N substituting for O, with H added, near the a-SiO2/a-InGaZnO4 interface, depth in a-InGaZnO4 = 3.0 Å, relative to interface 1 by hybrid DFT (HSE06) (remark: one site in one model; includes a wider rearrangement of the stack; an unsure charge correction; the passivant doesn't stay bonded at the defect; not checked against measurements) -> binding energy (positive if bound) relative to interstitial H 6.0 Å into the amorphous InGaZnO4 (Fermi level at the VBM of amorphous InGaZnO4) 0.18 eV, binding energy (positive if bound) relative to interstitial H 6.0 Å into the amorphous InGaZnO4 (Fermi level at mid-gap of amorphous InGaZnO4) 0.18 eV